Calculated properties

Task: estimate the r2SCAN meta-GGA result for a (103) slab of tetragonal Hf4NiAs [I422] (no spin).
Answer: surface energy 2.10 J/m2

Q: What does DD-r2SCANH with spin-orbit coupling give for monoclinic CaGa6Te10 [C2]?
A: The excess of the least direct gap over the band gap by DD-r2SCANH is 0.25 eV.